HSE06 gives spinel CdAl₂O₄ a density-of-states mass of the electrons in HSE06 of 0.34 mₑ, a complexity factor of the electrons in HSE06 of 1, an electron mass in HSE06, in the lightest direction of 0.35 mₑ, an electron mass in HSE06, in the heaviest direction of 0.35 mₑ, an assured complexity factor of the electrons in HSE06 of 1 and an assured density-of-states mass of the electrons in HSE06 of 0.34 mₑ.
HSE06 with spin-orbit coupling where it matters, at 300 K gives Be₃SiAs₂Se₂ in Pmc2₁ a density-of-states mass of the electrons in HSE06 of 0.81 mₑ.
HSE06 with spin-orbit coupling where it matters, at 300 K predicts that HfSn2S4 in Pnma has a density-of-states mass of the electrons in HSE06 of 1.34 mₑ.
HSE06 with spin-orbit coupling where it matters, at 300 K gives BeGaNS in R3m a density-of-states mass of the electrons in HSE06 of 0.23 mₑ.
HSE06 with spin-orbit coupling where it matters, at 300 K predicts that ZnGaON in P3m1 has a density-of-states mass of the electrons in HSE06 of 0.22 mₑ.
HSE06 with spin-orbit coupling where it matters, at 300 K gives MgAgP in F-43m (carriers: electrons) a density-of-states mass of the electrons in HSE06 of 0.08 mₑ.
HSE06 with spin-orbit coupling where it matters, at 300 K gives ZnSnO₂ in Pca2₁ (carriers: electrons) a density-of-states mass of the electrons in HSE06 of 1.49 mₑ.
HSE06 with spin-orbit coupling where it matters, at 300 K predicts that Ca₂OBr₂ in Ibam (carriers: electrons) has a density-of-states mass of the electrons in HSE06 of 0.35 mₑ.
HSE06 with spin-orbit coupling where it matters, at 300 K predicts that GeSiAs in R-3m has a density-of-states mass of the electrons in HSE06 of 1.10 mₑ.
HSE06 with spin-orbit coupling where it matters, at 300 K gives LuCuZn₂Te₄ in R3m a density-of-states mass of the electrons in HSE06 of 1.63 mₑ.
HSE06 with spin-orbit coupling where it matters, at 300 K gives AlGeO₃ in P-31m (carriers: both) a density-of-states mass of the electrons in HSE06 of 0.43 mₑ and a density-of-states mass of the holes in HSE06 of 0.90 mₑ.
HSE06 with spin-orbit coupling where it matters, at 300 K gives cubic pyrochlore Bi₂Ti₂O₇ a density-of-states mass of the electrons in HSE06 of 2.74 mₑ.
HSE06 with spin-orbit coupling where it matters, at 300 K gives LaBi2Te4I in P3m1 (carriers: electrons) a density-of-states mass of the electrons in HSE06 of 0.40 mₑ.
HSE06 with spin-orbit coupling where it matters, at 300 K predicts that ZnSb₂O₄ in C2/m has a density-of-states mass of the electrons in HSE06 of 0.97 mₑ.
HSE06 with spin-orbit coupling where it matters, at 300 K gives BeGaAsTe in P3m1 (carriers: electrons) a density-of-states mass of the electrons in HSE06 of 0.24 mₑ.
HSE06 with spin-orbit coupling where it matters, at 300 K gives Li4YMgP3 in R3m a density-of-states mass of the electrons in HSE06 of 1.28 mₑ.